r2SCAN run on additional F atom in a-W2C, single supercell, highest TS on the easiest percolation path, d(W) = 2.05, 2.05, 2.06 Å, w/o ZPE (remark: not checked against measurements; a most stable site has a host atom moved to another place, and a lower one may have been missed; an unconverged hop may be higher; for H in metallic glasses such barriers are mostly above the measured ones; a learned potential made the glass) finished: activation energy of the diffusion coefficient = 2.87 eV
harmonic transition-state theory on rev-vdW-DF2 run on surface reaction Co(cyclo[CCHCHCHCH])_ads → Co_ads + cyclo[CCHCHCHCH]_ads on Co(0001) (remark: this method missed its lab check on barriers; an adsorbate's ring lies on the surface, and has nearly left its metal; the saddle has no imaginary mode on a rigid slab) finished: log₁₀ of the forward rate constant k_f (s⁻¹) at 200 °C = 4.8, log₁₀ of the forward rate constant k_f (s⁻¹) at 300 °C = 6.1, log₁₀ of the forward rate constant k_f (s⁻¹) at 400 °C = 7.1
HSE06 on r2SCAN geometries run on amorphous In-Ga-O with In:Ga = 1:5, Ga atom (bonded to 4 O at 1.82 to 1.89 Å) (the 2nd highest in coupling of 5 such), pristine, quenched model 6 (remark: such values missed their lab check; a learned potential made the glass) finished: ⁷¹Ga quadrupole coupling constant (C_Q) = 11.2 MHz
LDA run on bilayer of GaSe-type Ga2SeTe (Se-Ga-Ga-Te from the bottom) midway between AbbA BccB and AbbA CaaC stacking, stacking listed bottom to top, anions in uppercase (remark: not checked against measurements) finished: energy difference ΔE from the AbbA BccB stacking order = 22.31 meV per unit cell, vertical distance between the nearest atomic planes of adjacent layers = 3.334 Å, electrostatic potential step Δφ across the slab (vacuum above minus below) = 593.2 mV
r2SCAN on HSE06 geometries run on aluminum nitride, C substituting for N next to Mg substituting for Al, charge 0, spin 1, about Cs symmetry, nucleus: C with 3 Al at 1.95 to 2.03 Å and 1 Mg at 2.24 Å, part of the defect and with the most spin (remark: the ground state is unsure; in a test radical the isotropic part was over 25% off the all-electron value) finished: isotropic ¹³C hyperfine coupling constant = 66.8 MHz, dipolar ¹³C hyperfine coupling constant T (A∥ = a_iso + 2T) = -30.0 MHz
PBEsol on r2SCAN+rVV10 geometries run on a shorted capacitor of wurtzite Al0.67Sc0.33N (0001) between Mo(110) electrodes, 8 cation planes thick, ordered alloy with zigzag chains of the rarer cation, bcc Mo strained to fit the film, single domain, with In in place of all the outermost cations at its top interface, polarized toward the top interface (remark: not checked against measurements; an interface reacted) finished: ΔΦ_Bn (top interface, vs. stoichiometric interface) = -0.31 eV
LAK on r2SCAN geometries run on InGaZnO4:B (R3m, 25% substitution on the Zn site, [B] = 3.1×10²¹ cm⁻³), periodically doped crystal, Ga and Zn segregated by layer, neutral dopants in a C_s configuration, cell held at the pristine r2SCAN size and shape, no spin-orbit interaction (remark: the same calculation in HSE06 missed its lab check; the host is distorted throughout the cell; another form is close in energy, and other methods may prefer it) finished: electron optical effective mass = 0.676 m₀, bare plasma energy = 2.50 eV
G0W0@ωB97X-D3(BJ)//ωB97X-D3(BJ) run on gaseous TaCl3(OtBu), name: (tert-butoxo)trichlorotantalum (remark: not checked against measurements) finished: ionisation energy of occupied level 13, counted from the highest, degenerate levels grouped = 13.7 eV, ionisation energy of occupied level 14, counted from the highest, degenerate levels grouped = 14.2 eV, ionisation energy of occupied level 15, counted from the highest, degenerate levels grouped = 14.8 eV, ionisation energy of occupied level 16, counted from the highest, degenerate levels grouped = 16.2 eV, ionisation energy of occupied level 17, counted from the highest, degenerate levels grouped = 16.8 eV, ionisation energy of occupied level 18, counted from the highest, degenerate levels grouped = 19.3 eV
G0W0@ωB97X-D3(BJ)//ωB97X-D3(BJ) run on gaseous GaMe(nPr), name: methyl(propyl)gallium (remark: not checked against measurements) finished: ionisation energy of occupied level 7, counted from the highest, degenerate levels grouped = 13.0 eV, ionisation energy of occupied level 8, counted from the highest, degenerate levels grouped = 13.7 eV, ionisation energy of occupied level 9, counted from the highest, degenerate levels grouped = 13.9 eV, ionisation energy of occupied level 10, counted from the highest, degenerate levels grouped = 15.2 eV, ionisation energy of occupied level 11, counted from the highest, degenerate levels grouped = 15.8 eV, ionisation energy of occupied level 12, counted from the highest, degenerate levels grouped = 19.3 eV
HSE06-D3(BJ) on r2SCAN+rVV10 geometries run on one He atom on free-standing graphene with a divacancy rebuilt as three pentagons and three heptagons (remark: r2SCAN+rVV10 missed its lab check on the few such cases measured) finished: E_ads (physisorption, negative = bound) = -0.020 eV
PBEsol run on zircon-type ZrSiO4, interstitial Mn diffusion, path: the lowest for long-range travel along one line, charge +3 (remark: the supercell may bias an open shell's anisotropy; not checked against measurements) finished: slope of migration energy vs. tensile biaxial strain in the (001) plane = -39 meV/%, change in migration barrier per unit tensile strain, uniaxial stress along [100] = -18 meV/%
r2SCAN ΔSCF on r2SCAN+rVV10 geometries run on bare, unpassivated (001) surface of the monoclinic polymorph of HfO2, O atom (in HO2; bonded to H and O, and to Hf of the surface; donating an H bond to O) of reacted H2O2 (split into HO2 (on Hf) and H (on O)), adsorbed at an areal density of 0.95/nm² (remark: not checked against measurements; the surface is metastable, as it has a lower form; other products may be lower) finished: initial-state O 1s core-level shift vs. O bonded to H and O in gas-phase H2O2 = 1.19 eV